Within r2SCAN+rVV10, the reaction BCl* → B* + Cl* (decomposition of an adsorbed fragment; the group's Cl moves to a surface Si atom that is two bonds from its site) bridging the two atoms of one dimer (Si and Si) on otherwise bare Si0.5Ge0.5(001)-2×1 surface, biaxially strained by −2.0% to match the in-plane lattice of Si (2.36 nm² cell) (remark: one random arrangement of the alloy) is found to have a d(Cl–Si) at the TS (bond formed) of 2.21 Å, a d(B–Cl) at the TS (bond cleaved) of 2.43 Å and a lower-bound estimate of the transition structure's imaginary frequency of 187 1/cm. An N atom (in C9H17N2Zr; bonded to 2 C and Zr; one of 2 alike) of the adsorbed product of the step Si-H* + ZrCp(NMe2)3 → Si-Zr(C5H5)(NMe2)2* + HNMe2 on Si(100)-(2×1) with two H atoms per dimer, one at each end (coverage 0.85 per nm²) was studied in r2SCAN ΔSCF on r2SCAN+rVV10 geometries (remark: not checked against measurements; the product may have lower forms), where its N 1s core-level shift (CLS) vs. gas-phase CpZr(NMe2)3 N bonded to 2 C and Zr, mean of 3 alike atoms equals -0.05 eV, its initial-state part of the N 1s shift (relative to N bonded to 2 C and Zr in gaseous ZrCp(NMe2)3, a mean over 3 such atoms) equals 1.27 eV and its final-state (screening) part of the N 1s shift (relative to N bonded to 2 C and Zr in gaseous ZrCp(NMe2)3, a mean over 3 such atoms) equals -1.32 eV.